diffusion of the interstitial O in bulk fluorite CoSi2 was studied in RPBE (remark: not checked against measurements), where its migration barrier equals 0.88 eV.
The substitutional-interstitial Ru-N pair (Ru on the Cu site) in CuAl2 (copper dialuminide) (I4/mcm) (θ-type cell of 96 sites, r = 5.71 Å, zero common host neighbours, 4 Al around N) was studied in DFT-r2SCAN (remark: not checked against measurements; may not be converged with the k-mesh), where its binding energy (positive if they attract) equals -0.011 eV.
Within RPBE-D3//r2SCAN+rVV10, SiH3(NMe2) adsorbed on AlN(0001), with three F for every four top Al atoms (molecularly adsorbed at 1.00 per nm²) (remark: not checked against measurements; the slab has an unscreened polarization field; a bond of the surface opens) is found to have an adsorption energy (negative if bound) of -1.89 eV.
Within r2SCAN+rVV10, an isolated Ti atom on suspended defect-free single-layer 2H-WSe2, strained 2% biaxially in tension (remark: not checked against measurements; a trap on the path costs more to leave; assumes that the spin changes freely) is found to have a barrier to pass through the sheet from where it lands of 0.49 eV.
Within r2SCAN + one-dimensional multiphonon theory with HSE06 coupling, the point defect La_Hf in ordered Hf0.5Zr0.5O2 (Pc) (total spin moment of 2 μB in the +1 charge state and 1 μB in the 0 charge state) (remark: the same atoms are lower as another defect; the host also self-traps holes; from an extrapolated curve; such values missed their lab check badly, and real capture can be far faster) is found to have a direct multiphonon capture cross-section at 300 K (hole capture at charge 0) of 5.2e-17 cm².
Within LC-ωPBE-D3(BJ)/SMD//B3LYP-D4 with no outer waters and a literature proton hydration energy, the acid dissociation [Sn(C6H6O7)(OH)2(H2O)2] ⇌ [Sn(C6H5O7)(OH)2(H2O)]⁻ + H2O + H⁺ in aqueous solution (ligand, in any protonation state: citrate) (remark: the same calculation in ωB97M-V/SMD missed its lab check; the method's mean absolute error on like measurements is 4.1 log units) is found to have a pKa at 25 °C of -2.8.
A surface O atom (bonded to C and Si, and to Al of the adsorbate; 0.9 Å below the adsorbate-free surface's top heavy atom) beside reacted AlMe2Cl (split into CH3AlCl (on O) and C2H6 (with CH3 from the slab, with no bond to the surface)) on α-cristobalite SiO2(101) with 4.9 OCH3 per nm² (coverage 0.61 per nm²) was studied in r2SCAN ΔSCF on r2SCAN+rVV10 geometries (remark: its lab check passed, but had no case like this; other products may be lower), where its core-level O 1s binding energy (from the vacuum level of the adsorbate-free surface, calibrated to one measured line) equals 538.47 eV, its core-level O 1s binding-energy shift (relative to the substrate's own line) equals 1.62 eV, its initial-state part of the O 1s shift (relative to the substrate's own line) equals 1.65 eV and its final-state (screening) part of the O 1s shift (relative to the substrate's own line) equals -0.03 eV.
Within PW6B95-D3(BJ)//ωB97X-D3(BJ), the pre-reaction complex of the gas-phase protolysis RhCl(CO)2 + PH3 → Rh(PH2)(CO)2 + HCl (spin singlet) (remark: not checked against measurements) is found to have an enthalpy at 298 K relative to the separated reactants of -139.2 kJ/mol.
Within r2SCAN+rVV10 with PBEsol's Born charges and ε∞, a (111)-oriented BaTiO3/BaSnO3 perovskite superlattice (1 and 1 cation planes in turn, stress-free, space group Fm-3m, pseudocubic axes a ≤ b ≤ c, single domain at 0 K and fixed strain) (remark: this method missed its lab check) is found to have a permittivity between fields of ±1 MV/cm (normal to the layers) of 29.1, a polarization induced by 1 MV/cm (normal to the layers) of 2.49 μC/cm² and an energy density stored at 1 MV/cm (normal to the layers) of 1.25 J/cm³.
Within HISS, an O vacancy with added 2 F near the interface of HfO2 on GaN(0001) (0.8 Å into the amorphous HfO2 from interface 1, the Ga face, (0001), of GaN against HfO2) (remark: one site in one model; includes a wider rearrangement of the stack; not checked against measurements) is found to have a binding energy (positive if bound) relative to 2 free F atoms (charge 0 before and after) of 10.96 eV and a binding energy (positive if bound) relative to 2 free F atoms (Fermi level at the CBM of GaN) of 10.96 eV.
polar orthorhombic (Pca21) Hf0.5Zr0.5O2 with C on 1.56% of the anion sites and compensating vacancies on 1.56% of the O sites (stress-free, one quasi-random Hf16Zr16CO62 cell) was studied in DFT (LDA), where its mean static permittivity (at fixed strain) equals 24.8, its static permittivity along the long axis a (at fixed strain) equals 20.3, its static permittivity along b (at fixed strain) equals 27.2 and its static permittivity along the polar axis c (at fixed strain) equals 26.8.
the reaction Rh(acac)3* → Rh(acac)2* + acac* on Al/Rh-terminated RhAl(110) (acac: acetylacetonate) was studied in RPBE//rev-vdW-DF2 (remark: this method puts whole depositions too far uphill), where its reaction energy (each species adsorbed separately) equals -1.21 eV.
Within DFT-PBEsol, a free-standing (111) nanofilm (thickness 0.68 nm) of Pt (platinum) (Fm-3m) (3 atomic planes, ordered array of 7.5 H adatoms per nm² on the upper surface) is found to have a relaxed interlayer spacing (layers 1 and 2 from the top) of 2.307 Å and a relaxed interlayer spacing (layers 2 and 3 from the top) of 2.285 Å.
an O vacancy with 2 neighboring O replaced by 2 N, near the a-SiO2/a-InGaZnO4 interface (0.3 angstroms inside the SiO2 (amorphous) from interface 1) was studied in DFT-HSE06 (remark: one site in one model; a metastable level; involves a charge at which two N have bonded as N2 or its anion; includes a wider rearrangement of the stack; an unsure charge correction; this method missed its lab check), where its transition level above valence band of amorphous InGaZnO4 (+6/+5) equals 1.17 eV.
Within HSE06 ΔSCF on r2SCAN+rVV10 geometries, an N atom (bonded to 2 C and Hf, and to Hf of the surface; one of 2 alike) of intact adsorbed Hf(NMe2)4 on fluorinated monoclinic HfO2(001) with 7.6 × 10¹⁴ bridging F atoms/cm² (surface concentration Γ = 0.95 nm⁻²) (remark: not checked against measurements; one of several forms of this termination; the surface is metastable, as it has a lower form) is found to have a core-level N 1s binding-energy shift (relative to N bonded to 2 C and Hf in gaseous Hf(NMe2)4) of 0.71 eV.
a V_N–OH complex near the Si3N4/Si(001) interface (0.1 Å on the silicon side of interface no. 1) was studied in DFT-r2SCAN (remark: one site in one model; the passivant doesn't stay bonded at the defect; this method missed its lab check), where its Si-H bond length (charge state 0) equals 1.488 Å, its harmonic Si-H stretch wavenumber (charge state 0) equals 2163 cm-1, its anharmonic Si-H stretch wavenumber (charge state 0) equals 2088 cm-1, its harmonic Si-D stretch wavenumber (charge state 0) equals 1556 cm-1 and its anharmonic Si-D stretch wavenumber (charge state 0) equals 1518 cm-1.
N2O* dissociation to N2* and O* on the Rh(111) surface with 1.9 preadsorbed EtCp ligands per nm² (supercell area of 1.57 nm²) was studied in harmonic transition-state theory on RPBE//rev-vdW-DF2 (remark: no saddle was found on the path; the reactant is unbound in this method, so this means little), where its log10 of the forward rate constant in s⁻¹ (200 °C) equals 13.0, its log10 of the forward rate constant in s⁻¹ (300 °C) equals 13.1 and its log10 of the forward rate constant in s⁻¹ (400 °C) equals 13.1.
Within r2SCAN+rVV10 in VASP, CO adsorbed on bare Ru(10-10) (coverage 1.09 per nm², intact) (remark: this method missed its lab check; may be in another magnetic state) is found to have an adsorption energy (negative if bound) of -2.09 eV.
Within DFT-r2SCAN, an O atom (bonded to 3 Ga; 3.09 Å from the defect) at an O vacancy (charge 0; the missing O was bonded to 2 Ga and 1 Zn; nearest metals Ga at 1.6 Å, Ga at 1.6 Å, Zn at 2.3 Å, Ga at 2.9 Å and Ga at 3.2 Å) in gallium zinc oxide (amorphous, 5 Ga per 1 Zn) (remark: such values missed their lab check; a learned potential made the glass) is found to have a quadrupole coupling C_Q of ¹⁷O of 5.44 MHz and a field-gradient asymmetry η of 0.73.
the reaction in water in which ClO⁻ oxidizes the Ge-H bond of GeH2(SiH3)-H (a molecular model of SiGe) (etchant conc. 1 M, single-step oxidation, 3 added explicit H₂O) was studied in r2SCAN-D4/SMD//B3LYP-D4 (remark: this method missed its lab check), where its Gibbs energy of the reactant complex relative to the separated reactants (25 °C) equals 30.8 kJ/mol, its Gibbs energy of the transition state relative to the separated reactants (Ge-O forms, H-O forms, Ge-H breaks and O-Cl breaks, 25 °C) equals 77.5 kJ/mol and its Gibbs energy of the product complex relative to the separated reactants (25 °C) equals -307.2 kJ/mol.
a WS2 multilayer of 6 layers stacked AbA/CaC/BcB/CaC/AbA/BcB from the bottom up (registry given bottom first, anions in caps) was studied in optB86b-vdW (remark: not checked against measurements), where its mean electrostatic potential at layer 2's atoms minus layer 1's (from the bottom) equals 64.4 mV, its mean electrostatic potential at layer 3's atoms minus layer 2's (from the bottom) equals 57.4 mV, its mean electrostatic potential at layer 4's atoms minus layer 3's (from the bottom) equals -57.4 mV, its mean electrostatic potential at layer 5's atoms minus layer 4's (from the bottom) equals -57.9 mV and its mean electrostatic potential at layer 6's atoms minus layer 5's (from the bottom) equals -64.4 mV.
Within harmonic transition-state theory on rev-vdW-DF2, the reaction Ni(dmap)2* → Ni(dmap)* + dmap* on Al/Ni-terminated NiAl(110) precovered with 11.0 H per nm² (1.64 nm² cell, dmap: 1-dimethylamino-2-propoxide) (remark: this method missed its lab check on clean surfaces' barriers; the barrier may be far too high, as the path may not begin at the reactant's lowest pose; the saddle has no imaginary mode on a rigid slab; the surface itself rearranges; a lower path may have been missed; DFT didn't follow the whole path; may be too fast, as any rise to the separated fragments isn't counted) is found to have a log10 of the forward rate constant in s⁻¹ (200 °C) of 5.8, a log10 of the forward rate constant in s⁻¹ (300 °C) of 7.0 and a log10 of the forward rate constant in s⁻¹ (400 °C) of 7.8.
The point defect Sb_C in cubic diamond (carbon) (charge 0, spin 1/2, about C3v symmetry, nucleus: Sb with 7 C at 1.87 to 2.58 Å, part of the defect and with the most spin) was studied in DD-PBE0 on HSE06 geometries (remark: the cell is far too small for this state; the isotropic part lacks core polarization), where its isotropic ¹²¹Sb hyperfine coupling a equals 62.7 MHz and its axial ¹²¹Sb hyperfine coupling b (A∥ = a + 2b) equals 53.4 MHz.
a Si dangling bond (backed by three Si) with B in place of the Si near the interface of SiO2 on Si0.75Ge0.25(001) strained to Si (at a depth of 0.8 Å in the Si0.75Ge0.25 from interface 2) was studied in HISS (remark: one site in one model; the same calculation in HSE06 missed its lab check), where its transition level above valence band of Si0.75Ge0.25 (0/-1) equals 0.85 eV.